Simulation summary

At the HSE06 hybrid DFT level, substitutional bromine on the selenium site (next to 1 Cd, 2 Pb and 3 Sn) in CdPbSe4Sn2 (P2/m) (on 1 of 16 sublattice sites) shows a calculated gap between filled and empty levels of 0.000 eV.
At the r2SCAN meta-GGA level, a neutral indium-on-gallium antisite (site 4 of 4) in ordered In0.375Ga0.5Al0.125Sb (Pm) (simulation box of 32 atoms) shows a calculated gap between filled and empty levels of 0.117 eV.
At the vdW-DF2 level, ordered Ge0.9Si0.1 (Cm) shows a calculated gap between filled and empty levels of 0.000 eV.
At the HSE12s level, Br substituting for Se (site 3 of 7) in Ga5Al3TeSe7 (P3m1) (1 in 21) shows a calculated gap between filled and empty levels of 0.000 eV and a largest spin moment on one atom of 0.040 μB.
According to DFT (PBEsol), substitutional germanium on the indium site in BaHInSn (P3m1) (on 1 of 9 sublattice sites) has a calculated gap between filled and empty levels of 0.000 eV.
At the r²SCAN+D4 level, Cl substituting for S in CdHg2SSe2 (Cm) (1 in 6) shows a calculated gap between filled and empty levels of 0.000 eV.
At the MN15-L level, substitutional carbon on the boron site in AlAs2B (P-4m2) (on 1 of 8 sublattice sites) (remark: doubtful: the moment doesn't fit the electron count, so bands are partly filled on this k-mesh) shows a calculated gap between filled and empty levels of 0.000 eV.
According to HSE06 hybrid DFT, substitutional lead on the indium site (site 2 of 2) in ordered In0.75Al0.25As0.5Sb0.5 (Amm2) (on 1 of 12 sublattice sites) has a calculated gap between filled and empty levels of 0.000 eV.
At the DFT (PBEsol) level, substitutional barium on the potassium site in ordered K0.5Na0.5RuO3 (C2/c) (on 1 of 4 sublattice sites) (remark: not the ground state) shows a calculated gap between filled and empty levels of 0.018 eV.
According to r²SCAN+rVV10, the neutral phosphorus vacancy (site 2 of 3) in ordered GaP0.75As0.125Sb0.125 (Amm2) (simulation box of 32 atoms) has a calculated gap between filled and empty levels of 0.000 eV.
At the HSE06 hybrid DFT level, substitutional rhenium on the germanium site in As2Ge2Te5 (P-3m1) (12.5% Re doping) shows a calculated gap between filled and empty levels of 0.020 eV.
According to r²SCAN+D4, a neutral N interstitial in As (P-3m1) (36-atom cell) has a calculated gap between filled and empty levels of 0.000 eV.
At the HSE06 hybrid DFT level, substitutional sulfur on the phosphorus site (next to 1 Al and 3 In) in Al5In2P3Sb4 (R3m) (16.7% S doping) (remark: doubtful: the cell isn't fully relaxed) shows a calculated gap between filled and empty levels of 0.000 eV.
At the HSE06 hybrid DFT level, Ag substituting for Si in C40 CrSi2 (P6222) (1 in 18) (remark: doubtful: a missing or small moment may come from starting with too little spin, or none) shows a calculated gap between filled and empty levels of 0.000 eV.
According to DFT-LDA, substitutional tin on the arsenic site in AsS2Sb2 (C2/m) (on 1 of 6 sublattice sites) has a calculated gap between filled and empty levels of 0.000 eV.
At the r2SCAN meta-GGA level, substitutional antimony on the sulfur site (site 3 of 4) in S8Sn3Ti (P-3m1) (on 1 of 24 sublattice sites) (remark: doubtful: the moment doesn't fit the electron count, so bands are partly filled on this k-mesh) shows a calculated gap between filled and empty levels of 0.000 eV.
At the DFT (PBEsol) level, ordered In0.125Ga0.875As (Pm) shows a calculated gap between filled and empty levels of 0.152 eV.
At the HSE06 hybrid DFT level, the neutral fluorine vacancy in RhF3 (rhodium trifluoride) (Fd-3m) (simulation box of 32 atoms) (remark: doubtful) shows a calculated gap between filled and empty levels of 0.850 eV.
According to HSE06 hybrid DFT, a neutral interstitial hydrogen atom in Nb2P3Ta (Cm) (simulation box of 48 atoms) has a calculated gap between filled and empty levels of 0.000 eV.
At the evGW@r²SCAN level, substitutional tellurium on the bromine site in Br2ClY (C2/m) (on 1 of 16 sublattice sites) shows a calculated gap between filled and empty levels of 3.634 eV.
According to DD-r²SCANH, substitutional aluminum on the germanium site in Ge2N4Si (I-42d) (12.5% Al doping) has a calculated gap between filled and empty levels of 0.000 eV, a net spin moment of the cell of 1 μB and a largest spin moment on one atom of 0.085 μB.
At the HSE06+D3(BJ) level, Se5Ti (Cmcm) shows a calculated gap between filled and empty levels of 0.000 eV.
According to HSE06 hybrid DFT, substitutional bismuth on the lead site (site 3 of 3) in Pb3S4SeSn2 (C2) (on 1 of 15 sublattice sites) has a calculated gap between filled and empty levels of 0.000 eV.
According to HSE06 hybrid DFT, substitutional lead on the cadmium site in chalcopyrite cadmium germanium arsenide (on 1 of 8 sublattice sites) has a calculated gap between filled and empty levels of 0.000 eV.
At the HSE06 hybrid DFT level, substitutional bismuth on the tellurium site (next to 2 Cd and 2 Hg) in ordered Cd0.5Hg0.25Zn0.25Te (Amm2) (on 1 of 16 sublattice sites) shows a calculated gap between filled and empty levels of 0.000 eV.
At the TPSS level, substitutional germanium on the antimony site (site 2 of 3) in AsGa6P2Sb3 (P3m1) (on 1 of 9 sublattice sites) shows a calculated gap between filled and empty levels of 0.000 eV.
At the DFT (PBEsol) level, the neutral molybdenum vacancy in MoNi3 (Pm-3n) (simulation box of 32 atoms) shows a calculated gap between filled and empty levels of 0.000 eV.
According to DFT-LDA, a neutral indium interstitial in ordered In0.875Al0.125As (R3m) (simulation box of 48 atoms) has a calculated gap between filled and empty levels of 0.000 eV.
According to r2SCAN meta-GGA, a neutral Ga vacancy (site 4 of 7) in Ga7AlAs7Sb (R3m) (48-atom cell) has a calculated gap between filled and empty levels of 0.000 eV.
According to revTPSS, a neutral phosphorus-on-antimony antisite (next to 4 Ga) in ordered Ga0.75Al0.25P0.5Sb0.5 (Pm) (simulation box of 32 atoms) has a calculated gap between filled and empty levels of 0.119 eV.
At the HSE06 hybrid DFT level, substitutional tantalum on the calcium site (10-fold site) in Ca3OSi (Imma) (on 1 of 18 sublattice sites) shows a calculated gap between filled and empty levels of 0.000 eV, a net spin moment of the cell of 3 μB and a largest spin moment on one atom of 1.262 μB.
According to rev-vdW-DF2, PbSn4STe4 (I4/mmm) has a calculated gap between filled and empty levels of 0.000 eV.